First-principles data

Formula; Symmetry; System; Theory; Result
GaS3Sc; -; 2D sheet, 2L, θ = 180°, S aligned over a deeper S atom; PBE+D3(BJ); "lattice constant a 3.692 Å; mean distance to the nearest neighbour 2.340 Å; height between the outermost atoms 14.99 Å; spacing of the two layers' centres 8.957 Å"
rhombohedral Al2AsSb; No. 160; -; LDA; "lattice constant a 4.162 Å; lattice constant c 20.44 Å; density 4.072 g/cm³; mean distance to the nearest neighbour 2.502 Å; mean distance from Sb to its 4 nearest neighbours 2.609 Å"